DFT results

Compound, Symmetry, Theory, Result, experiment
La2Pt8Sn, Amm2, DFT-r2SCAN, plasma frequency 3.57 eV; rms Fermi velocity 4.66 ×10⁵ m/s; resistivity times mean free path 19.0 ×10⁻¹⁶ Ω m²; lowest plasma frequency 2.82 eV; highest plasma frequency 4.38 eV; resistivity times mean free path along best axis 13.1 ×10⁻¹⁶ Ω m², -
VWMo14, Cmmm, DFT-r2SCAN, states at Fermi level with spin-orbit coupling 0.50 per eV per atom, -
orthorhombic Ga5Rh3Ca2, "Ibam, No. 72", DFT-r2SCAN, field gradient Vzz (Ca) 1.92 ×10²¹ V/m²; field gradient's asymmetry (Ca) 0.45; quadrupole coupling size (Ca) 1.90 MHz; highest NQR line (Ca) 0.398 MHz, -
alpha-LiUO6As, -, DFT-r2SCAN, calculated band gap 2.7 eV, -
monoclinic SrKBP2O8, "Cc, No. 9", DFT-r2SCAN, mean Bader basin volume (K) 19.8 Å³; mean Bader basin volume (Sr) 18.2 Å³; mean Bader basin volume (B) 1.1 Å³; mean Bader basin volume (P) 2.8 Å³; mean Bader basin volume (O) 16.4 Å³, -
tetragonal AlNi6Mn, "P4/mmm, No. 123", DFT-r2SCAN, colour CIELAB (L*) 84; colour CIELAB (a*) -1; colour CIELAB (b*) 1; colour CIELAB (C*) 1, -
KFe(SO4)2·H2O, P21/m, r²SCAN+U shifted to the HSE06 gap, refractive index at long wavelengths 1.66; electronic permittivity 2.77; refractive index at 589 nm 1.70; birefringence at long wavelengths 0.061; birefringence at 589 nm 0.079; Abbe number 22, "refractive index = 1.65 (krausite, at 589 nm, single listed value)"
trigonal PdSrBa, "P3m1, No. 156", r²SCAN+rVV10, states at the Fermi level per eV per atom of its element (Ba 5d) 0.40; states at the Fermi level per eV per atom of its element (Sr 4d) 0.31; states at the Fermi level per eV per atom of its element (Pd 4d) 0.029, -
hexagonal NiPuAs, "P63/mmc, No. 194", DFT-r2SCAN, states at the Fermi level per eV per atom of its element (Pu 6d) 0.18; states at the Fermi level per eV per atom of its element (Pu 5f) 0.66; states at the Fermi level per eV per atom of its element (Ni 3d) 0.11; states at the Fermi level per eV per atom of its element (As 4s) 0.001; states at the Fermi level per eV per atom of its element (As 4p) 0.076, -
Ca2Mg2Zn, R-3m, DFT-r2SCAN, reflectance (450 nm) 70 %; reflectance (550 nm) 68 %; reflectance (633 nm) 71 %; reflectance (650 nm) 72 %, -
triclinic C16H4F10N4, "P-1, No. 2", r²SCAN+rVV10, electron density of states mass 4.6 m_e; effective density of conduction states at 300 K 2.5e+20 per cm³; distance to the next conduction band 1.18 eV; hole mass 2.8 m_e; hole density of states mass 9.3 m_e; effective density of valence states at 300 K 7.1e+20 per cm³, -
Ba2Mg2SnSi, P4mm, DFT-r2SCAN, absorption of a small sphere in water (400 to 700 nm) 11 μm²/μm³; absorption of a small sphere in water (700 to 1350 nm) 1.8 μm²/μm³, -
triclinic CuC10N2H6I4Br2, "P-1, No. 2", r²SCAN+rVV10, mean Bader basin volume (Cu) 12.3 Å³; mean Bader basin volume (C) 10.4 Å³; mean Bader basin volume (N) 11.8 Å³; mean Bader basin volume (H) 6.2 Å³; mean Bader basin volume (I) 43.3 Å³; mean Bader basin volume (Br) 39.4 Å³, -
LiNpO2(AsO4), P-1, DFT-HSE06, calculated least direct gap 3.80 eV, -
Ti3CrMn4, P4/mmm, DFT-r2SCAN, permittivity at 633 nm (ε1) 0.69; permittivity at 633 nm (ε2) 14, -
rhombohedral Ni3Ta2Si, "R-3m, No. 166", DFT-r2SCAN, interband ε2 (0.5 eV) 62; interband ε2 (0.75 eV) 49; interband ε2 (1 eV) 45; interband ε2 (1.25 eV) 37; interband ε2 (1.5 eV) 30; interband ε2 (2 eV) 20, -